upward diffusion of subsurface oxygen at the Ni/Si-terminated (111) facet of NiSi, axes b < a < c, the most weakly bound atom of an adsorbed layer of 5.2 O atoms/nm² (4 per cell), with the others left on the surface, from its most stable site 2.15 to 4.3 Å deep to that up to 2.15 Å deep / rev-vdW-DF2 + harmonic transition-state theory (remark: not checked against measurements; the layer reconstructs the surface, and other reconstructions may be lower; a lower route may have been missed) / log10 of the rate constant in s⁻¹ (200 °C) 2.4 / log10 of the rate constant in s⁻¹ (300 °C) 4.3 / log10 of the rate constant in s⁻¹ (400 °C) 5.6